Simulation summary

Compound, Case, Method, Remark, XPS chemical shift of Ti 2p3/2 from the substrate component [eV]
bare TiN(100), "surface Ti atom (bonded to 5 N, and to O of the adsorbate; 0.1 Å below the adsorbate-free surface's top heavy atom; one of 4 alike) beside the adsorbed product of the step CCTBA → CO* + C11H10Co2O5* (CCTBA dissociates at its Co-C bond), coverage 0.86 per nm²", PBEsol ΔSCF on r²SCAN+rVV10 geometries, "its lab check passed, but had no case like this; the product may have lower forms", 0.23